Formula	Space group	Case	Theory	Remark	Result
orthorhombic LaNi3Rh2	Cmmm, no. 65	(110) face	the study of adsorption in HSE06 (starting from r2SCAN's structures)	on one of two sides that nearly tie	DFT-HSE06 adsorption energy of atomic nitrogen -0.55 eV; nitrogen adsorption energy minus oxygen adsorption energy with the HSE06 hybrid functional 0.268 eV
hexagonal InHf3N2	P63/mmc, no. 194	(0001) face	the study of adsorption in HSE06 (starting from r2SCAN's structures)	-	DFT-HSE06 adsorption energy of atomic nitrogen -3.42 eV